ωB97X-D3(BJ) run on gas-phase ligand exchange Nb((CH3)3CN)(N(CH3)2)3 + AlH(CH3)2 → NbH((CH3)3CN)(N(CH3)2)2 + Al(N(CH3)2)(CH3)2 finished: length of the newly formed Nb–H bond in the first product = 1.81 angstrom, Mayer bond order of the first product's new niobium–hydrogen bond = 0.94, Hirshfeld charge q(Nb) in the first product = 0.69 e, length of the new aluminum–nitrogen bond in the second reaction product = 1.78 angstrom, second-product Mayer bond order for the newly created Al–N bond = 1.14, Hirshfeld charge on Al in the second product = 0.57 e